Computed values

| crystal | space group | system | method | remark | result |
|---|---|---|---|---|---|
| CoSi₂ | Fm-3m | neutral silicon vacancy, Δμi ≤ 0 and vacancy E_f ≥ 0 as the only bounds on the rich limits, no limits from other compounds | RPBE on r2SCAN geometries | not checked against measurements | E_f (Co-rich) 1.38 eV; E_f (Si-rich) 2.00 eV |
| Rh(211) with adsorbed CH₃CHC(O)CHCHC | - | - | r2SCAN+rVV10//rev-vdW-DF2 | the same calculation in rev-vdW-DF2 missed its lab check; the slab's lower magnetic state isn't used | energy of formation from CH₄(g), H₂O(g) and H₂(g) 5.37 eV |
| one F atom replacing one O atom in a-InGaZnO₄ at a reduced density of 5.53 g/cm³ | - | host O site (original neighbors: Ga 1.86 Å, Zn 1.96 Å, In 2.11 Å), Fermi level: CBM, references: 1/2 F₂, 1/2 O₂ | HSE06 (relaxed in HSE06) | a learned potential made the glass; not checked against measurements; one site in one model; includes a lasting rearrangement of the glass | formation energy of the defect in the -1 charge state -0.33 eV |
| N_O defect in a-In-Ga-Zn-O with a cation ratio of In:Ga:Zn = 5:1:6 | - | site: O, original bonds: Zn 1.91/1.93/1.94/1.98 Å, Fermi level: CBM, reference states: ½N₂ and ½O₂ | DD-PBE0 | a learned potential made the glass; not checked against measurements, and a related check on crystals missed; one site in one model | formation energy of the defect in the +1 charge state 6.54 eV; formation energy of the defect in the -1 charge state 3.92 eV |
| Ru(10-15) with adsorbed Ru(C₂H₅) | - | - | rev-vdW-DF2 | this method missed its lab check | reaction energy of formation from solid ruthenium, gaseous CH₄ and gaseous H₂ 0.80 eV |
| CH₂N adsorbed on the Co/Si-terminated CoSi(100) surface | - | - | r2SCAN+rVV10//rev-vdW-DF2 | the same calculation in rev-vdW-DF2 missed its lab check; the slab's lower magnetic state isn't used | energy of formation from CH₄(g), NH₃(g) and H₂(g) 1.36 eV |
| Ta(NH)Br adsorbate on an ε-TaN(10-11) slab with N termination | - | - | r2SCAN+rVV10//rev-vdW-DF2 | the same calculation in rev-vdW-DF2 missed its lab check | ΔE_form (ref. Ta(s), HBr(g), NH₃(g), H₂(g)) -3.58 eV |
| amorphous gallium zinc oxide (Ga:Zn = 1:5 in atomic ratio) with interstitial oxygen | - | site geometry at q = 0: peroxide, O(1)–Zn 1.94, 2.00 Å, O(2)–Zn 1.96, 1.97 Å, EF = EC, ½O₂ reference | HISS | a learned potential made the glass; not checked against measurements, and a related check on crystals missed; a single hole may be bound too weakly; one site in one model | formation energy of the defect in the -1 charge state -0.52 eV |